* RbHg₂GaTe₄ [No. 23], in the RbHg₂InTe₄ lattice: evGW@r2SCAN computed energy gap 2.6 eV
* TiNb₄ [No. 87], external pressure of 3 GPa: r²SCAN average volume per atom 17 Å3/atom